vdW-DF3-opt2 gives GaNb (space group Cmcm) a V/N of 16 Å³/atom.